Computed values

the reaction Ti(N(CH3)2)3Cp(g) + 8 Al(CH3)2Cl(g) + 9/2 H2(g) → Al3Ti(s) + AlCp(g) + 4 Al(CH3)Cl2(g) + 3 HCN(g) + 15 CH4(g); ωB97M-V with measured sublimation enthalpies and rev-vdW-DF2's formation energy of the solid (remark: this method missed its lab check); change in enthalpy on reaction, ΔH, at 298 K: -2.56 eV
the reaction Pt(CH3)2(CO)2(g) + 2 N2O(g) → Pt(s) + 4 CO(g) + 3 H2(g) + 2 N2(g); ωB97M(2) with measured sublimation enthalpies (remark: the same calculation in ωB97M-V missed its lab check); change in enthalpy on reaction, ΔH, at 298 K: -3.65 eV
the reaction 2 Ni(EtCp)2(g) + 54 Al(CH3)2Cl(g) → Ni2Al3(s) + 24 AlH(CH3)2(g) + 27 Al(CH3)Cl2(g) + 18 C2H2(g) + 25 CH3(g); ωB97M(2) with measured sublimation enthalpies and rev-vdW-DF2's formation energy of the solid (remark: the same calculation in ωB97M-V missed its lab check); change in enthalpy on reaction, ΔH, at 298 K: 98.73 eV
TiI₄(g) + 3 Si₂H₆(g) → TiSi₂(s) + SiI₄(g) + 3 H₂(g) + 3 SiH₄(g); CCSD(T) with measured sublimation enthalpies and rev-vdW-DF2's formation energy of the solid; change in enthalpy on reaction, ΔH, at 298 K: -1.26 eV
net deposition reaction 2 Ni(CH₂CHCH₂)₂(gas) + 3 SiH₂Cl₂(gas) = Ni₂Si(solid) + 2 SiHCl₃(gas) + 4 CH₃CHCH₂(gas); CCSD(T) with measured sublimation enthalpies and rev-vdW-DF2's formation energy of the solid; change in enthalpy on reaction, ΔH, at 298 K: -4.78 eV
reaction 6 Al(C2H5)3(g) + 1/2 [ScI3]2(g) → Al3Sc(s) + 3 Al(C2H5)2I(g) + 6 C2H4(g) + 6 C2H6(g); ωB97M-V with measured sublimation enthalpies and rev-vdW-DF2's formation energy of the solid (remark: this method missed its lab check); change in enthalpy on reaction, ΔH, at 298 K: 0.56 eV
the reaction Ni(tmeda)Cl2(g) + 2 [Al(CH3)2Cl]2(g) → NiAl(s) + 3 Al(CH3)Cl2(g) + tmeda(g) + 5 CH3(g), tmeda: tetramethylethylenediamine; CCSD(T) with measured sublimation enthalpies and rev-vdW-DF2's formation energy of the solid; change in enthalpy on reaction, ΔH, at 298 K: 9.34 eV
the reaction Ir(C2H4)2(acac)(g) + 14 HCOOH(g) → Ir(s) + 23 CO(g) + 29/2 H2(g) + 7 H2O(g), acac: acetylacetonate; ωB97M(2) with measured sublimation enthalpies (remark: the same calculation in ωB97M-V missed its lab check); change in enthalpy on reaction, ΔH, at 298 K: 14.57 eV